- monoclinic HfO2 (P21/c), Tc on Hf's site, net spin 1 μB at charge -2 and 0 μB at charge -3: r2SCAN meta-GGA (remark: one charge is never the lowest (negative U); this method missed its lab check) trap level Et − Ev (-3/-2) 4.37 eV, trap depth Ec − Et (-3/-2) 0.22 eV
- Bi adsorbed on free-standing monolayer 1T-ZrSe₂: rev-vdW-DF2 (remark: a carrier spreads over the cell; its spin or shape changed in this method; such values missed their lab check) trap level Et − Ev (0/+1) 0.29 eV, trap depth Ec − Et (0/+1) 0.16 eV, defect level ε(+1/0) with respect to the vacuum level -5.47 eV
- tetragonal PbTiO₃, point defect Si_Pb: DD-RSH-CAM (remark: a lower state may be missing) trap level Et − Ev (+1/+2) 2.89 eV, trap depth Ec − Et (+1/+2) 0.99 eV, trap level Et − Ev (0/+1) 3.21 eV, trap depth Ec − Et (0/+1) 0.67 eV
- molybdenum interstitial embedded in the layer of an unsupported 2H-MoS₂ monolayer: dielectric-dependent range-separated hybrid r2SCAN (remark: the same atoms are lower as another defect; such values missed their lab check) trap level Et − Ev (0/+1) 0.70 eV, trap depth Ec − Et (0/+1) 2.05 eV, defect level ε(+1/0) with respect to the vacuum level -5.96 eV, trap level Et − Ev (-1/0) 2.51 eV, trap depth Ec − Et (-1/0) 0.24 eV, defect level ε(0/-1) with respect to the vacuum level -4.15 eV
- Bi adsorbed on free-standing monolayer 1T-ZrS₂: r2SCAN+rVV10 (remark: such values missed their lab check) trap level Et − Ev (+1/+2) 0.73 eV, trap depth Ec − Et (+1/+2) 0.80 eV, defect level ε(+2/+1) with respect to the vacuum level -6.07 eV, trap level Et − Ev (0/+1) 1.22 eV, trap depth Ec − Et (0/+1) 0.32 eV, defect level ε(+1/0) with respect to the vacuum level -5.58 eV
- S-substitutional C in freestanding ML 1T-HfS₂: r2SCAN+rVV10 (remark: one charge is never the lowest in HSE06 (negative U); such values missed their lab check) trap level Et − Ev (-2/-1) 0.98 eV, trap depth Ec − Et (-2/-1) 0.64 eV, defect level ε(-1/-2) with respect to the vacuum level -5.73 eV
- monoclinic ZrO₂, point defect Os_Zr, total magnetic moment 1 μB for q = -3 and 0 μB for q = -4, metastable configuration at q = -4: HISS (remark: one charge is never the lowest (negative U); it has rearranged away from the named sites; this method missed its lab check) trap level Et − Ev (-4/-3) 6.03 eV, trap depth Ec − Et (-4/-3) 0.11 eV
- wurtzite BeO, point defect Sb_Be: HSE06 hybrid DFT (remark: the host's gap may be too narrow) trap level Et − Ev (0/+1) 5.90 eV, trap depth Ec − Et (0/+1) 3.67 eV, trap level Et − Ev (-1/0) 6.46 eV, trap depth Ec − Et (-1/0) 3.11 eV
- 4H-SiC (P63mc), Cd on Si's site, on the hexagonal site of Si, net spin 3 μB at charge +1 and 2 μB at charge 0: DD-r2SCAN trap level Et − Ev (0/+1) 0.64 eV, trap depth Ec − Et (0/+1) 2.86 eV
- WO₃ (No. 14), point defect Fᵢ: DD-RSH-CAM (remark: a lower state may be missing; the guest may have taken a host atom's site; a charge may not be stable; this method missed its lab check) trap level Et − Ev (+2/+3) 2.15 eV, trap depth Ec − Et (+2/+3) 1.72 eV
- CaF₂ (No. 225), point defect Si_Ca: G0W0@r2SCAN + r2SCAN relaxation energies (remark: the host's gap may be too narrow; not converged with the cell's size; not checked against measurements) trap level Et − Ev (0/+2) 7.53 eV, trap level Et − Ev (-1/0) 9.63 eV
- Y_Pd in a penta-PdSe₂ single layer without substrate: r2SCAN+rVV10 + SOC (remark: such values missed their lab check) trap level Et − Ev (0/+1) 0.48 eV, trap depth Ec − Et (0/+1) 1.12 eV, defect level ε(+1/0) with respect to the vacuum level -5.12 eV, trap level Et − Ev (-1/0) 1.02 eV, trap depth Ec − Et (-1/0) 0.59 eV, defect level ε(0/-1) with respect to the vacuum level -4.59 eV